Computed values

* InAlSe2 (space group I4/mcm), temperature: 300: Boltzmann equation in the hybrid HSE06 (remark: without scattering by electrons) average lattice thermal conductivity at 300 K from the Boltzmann transport equation (HSE06) 1.49 W/m-K, HSE06 Boltzmann-transport lattice thermal conductivity κ_l along the poorest-conducting direction at 300 K 0.50 W/m-K, anisotropy factor κ_lat(max)/κ_lat(min) at T = 300 K from the BTE with the HSE06 hybrid functional 6.99
* Li3FeV4O12 (space group #1), temperature: 300: Boltzmann equation in the hybrid HSE06 (remark: without scattering by spins) average lattice thermal conductivity at 300 K from the Boltzmann transport equation (HSE06) 2.06 W/m-K, HSE06 Boltzmann-transport lattice thermal conductivity κ_l along the poorest-conducting direction at 300 K 1.61 W/m-K, anisotropy factor κ_lat(max)/κ_lat(min) at T = 300 K from the BTE with the HSE06 hybrid functional 1.57
* La3AlO6 (space group #36), temperature: 300: Boltzmann equation in the hybrid HSE06 average lattice thermal conductivity at 300 K from the Boltzmann transport equation (HSE06) 2.67 W/m-K, HSE06 Boltzmann-transport lattice thermal conductivity κ_l along the poorest-conducting direction at 300 K 1.81 W/m-K, anisotropy factor κ_lat(max)/κ_lat(min) at T = 300 K from the BTE with the HSE06 hybrid functional 2.05, average phonon linewidth-to-frequency ratio at 300 K from the Boltzmann transport equation with HSE06 2.80 %, coherence fraction κ_C/κ_L at 300 K (HSE06, BTE) 15.29 %
* CuGa2AsSe2 (space group #119), temperature: 300: Boltzmann equation in the hybrid HSE06 average lattice thermal conductivity at 300 K from the Boltzmann transport equation (HSE06) 8.60 W/m-K, HSE06 Boltzmann-transport lattice thermal conductivity κ_l along the poorest-conducting direction at 300 K 6.21 W/m-K, anisotropy factor κ_lat(max)/κ_lat(min) at T = 300 K from the BTE with the HSE06 hybrid functional 1.58, average phonon linewidth-to-frequency ratio at 300 K from the Boltzmann transport equation with HSE06 1.51 %, coherence fraction κ_C/κ_L at 300 K (HSE06, BTE) 1.07 %